Simulation summary

Task: estimate the r2SCAN+rVV10 result for Cd_In-substituted γ-InSe (R3m) at an Cd fraction of 6.25% on the In site, 1.1×10²¹ cm⁻³ (bulk layered crystal, periodic array of neutral dopants, site beside 3 Se and 1 In (in its layer's lower half, along z), at the undoped r2SCAN+rVV10 lattice, site symmetry 3m) (remark: not checked against measurements; another form is close in energy, and other methods may prefer it).
Answer: avg. NN bond length at the Cd atom 2.670 angstrom, d_min(Cd–NN) 2.636 angstrom, maximum nearest-neighbor (NN) distance d_max of Cd 2.772 angstrom, deviation of the cadmium position from the ideal site 0.03 angstrom, total magnetization per dopant atom 0.36 μB and mean radius R1 of the replaced atom's first coordination shell in the dopant-free host 2.680 angstrom